Calculated properties

r2SCAN+rVV10 gives monoclinic C10H12N6O2 (space group #14) a linear pressure coefficient of E_g of -165 meV/GPa, a theoretical ∂E_g/∂(ln V) of 2.58 eV, a theoretical dE_g^dir/d ln V of 0.85 eV and a bulk modulus under hydrostatic loading of 15.6 GPa. DFT (r2SCAN) gives tetragonal NbPd5Al (space group #123) (remark: metallic, and in good metals electrons carry most of the heat) a Pugh ratio (K/G) of 2.40, a longitudinal sound velocity of 5.27 km/s, a shear wave velocity of 2.73 km/s, an average elastic wave velocity v_m of 3.05 km/s, a Debye temperature θ_D of 364 K and a κ_L,min of 0.96 W m-1 K-1. r2SCAN+rVV10 gives Ca3PtBi2 (space group Pnma) a d_NN(Pt–Bi) of 2.81 Å and a d_NN(Ca–Pt) of 3.00 Å. r2SCAN+U predicts that monoclinic Na3Ca2PuO6 (space group #12) has a depth of the other spin channel's band edge below the valence band maximum of 0.75 eV and an opposite-spin CBM relative to the overall CBM of 0.40 eV.